DFT results

With r²SCAN, we obtain for Ag2GeTe3 [Imm2, orthorhombic] a formation energy of -0.1 eV per atom.

With SCAN+rVV10, we obtain for Al3GaSe2S2 [Pm] a formation energy of -0.9 eV per atom.

With PET-OMAD-S (machine-learned potential), we obtain for AlGaIn2S4 [P1, triclinic] a formation energy of -0.7 eV per atom.

Calculations on Au2Si2Sr [I4/mmm, tetragonal] with WC (remark: doubtful: it includes the strain energy of another functional's geometry) yield a formation energy of -0.6 eV per atom.

Calculations on Pb3S2Se3Sn2 [R3m, rhombohedral] with r²SCAN yield a formation energy of -0.6 eV per atom.

Calculations on BaCaHf2O6 [Imm2, orthorhombic] with PBEsol yield a formation energy of -3.4 eV per atom.

With WC, we obtain for SSeSn2 [I4_1/amd, tetragonal] a formation energy of -0.4 eV per atom.

Calculations on ScGa2AlN4 [Pmm2] with r²SCAN yield a formation energy of -1.2 eV per atom.

Calculations on GePdSiZr [Pmn2_1, orthorhombic] with PET-MAD-S 1.6 (machine-learned potential) yield a formation energy of -0.6 eV per atom.

With optB86b-vdW, we obtain for CuGa2PSe2 [I-4m2] (remark: doubtful: it includes the strain energy of another functional's geometry) a formation energy of -0.4 eV per atom.

Calculations on CaHN2Sr [P-1, triclinic] with r2SCAN+SOC (remark: doubtful: it includes the strain energy of another functional's geometry) yield a formation energy of -0.7 eV per atom.

Calculations on AuHfLu2 [P4/mmm, tetragonal] with r2SCAN+SOC yield a formation energy of -0.4 eV per atom.

With PBEsol, we obtain for Ag2Br5ClNa4 [Cmmm, orthorhombic] a formation energy of -1.2 eV per atom.

Calculations on BaIn2Sc [P4/mmm, tetragonal] with HSE06 yield a formation energy of -0.5 eV per atom.

Calculations on Al4Cu2Pt [Cmmm, orthorhombic] with HSE06 yield a formation energy of -0.5 eV per atom.

Calculations on CdGa2N8P2Zn3 [P1, triclinic] with r²SCAN yield a formation energy of -0.5 eV per atom.

Calculations on BaBr4Cl4Sr3 [I4mm, tetragonal] with WC (remark: doubtful: it includes the strain energy of another functional's geometry) yield a formation energy of -2.4 eV per atom.

Calculations on Mg2ZrTiO6 [C2/m] with LDA (remark: doubtful: it includes the strain energy of another functional's geometry) yield a formation energy of -3.3 eV per atom.

With LDA, we obtain for AlBa [Cmcm, orthorhombic] a formation energy of -0.1 eV per atom.

Calculations on Al3AsPSb [C222, orthorhombic] with PET-OMat-S (machine-learned potential) yield a formation energy of -0.4 eV per atom.

With HSE06, we obtain for GaLiSTe [Cc, monoclinic] a formation energy of -0.9 eV per atom.

Calculations on Au4LaSc2Si4Y [C2/m, monoclinic] with r2SCAN+SOC (remark: doubtful: it includes the strain energy of another functional's geometry) yield a formation energy of -0.9 eV per atom.

With PBEsol, we obtain for C3TiW2 [Cm, monoclinic] a formation energy of -0.2 eV per atom.

With r²SCAN, we obtain for Pb5STe4 [C2/m, monoclinic] a formation energy of -0.5 eV per atom.